Calculated properties

formula & symmetry & system & functional & result \\
\hline
aluminium nitride & - & Li$_{Al}$–S$_{N}$ complex, charge state 0, total spin 1/2, point group approx. Cs & DD-PBE0 on HSE06 geometries & net unpaired spin on all aluminum atoms combined 0.01 electrons; net unpaired spin on all lithium atoms combined 0.03 electrons; net unpaired spin on all nitrogen atoms combined 0.92 electrons; net unpaired spin on all sulfur atoms combined 0.04 electrons \\
α-Al2O3 & R-3c & N on O's site next to Zn on Al's site, charge -1, spin 1/2, about C1 symmetry & HSE06 & net unpaired spin on all aluminum atoms combined 0.01 electrons; net unpaired spin on all nitrogen atoms combined 0.80 electrons; net unpaired spin on all oxygen atoms combined 0.15 electrons; net unpaired spin on all zinc atoms combined 0.04 electrons \\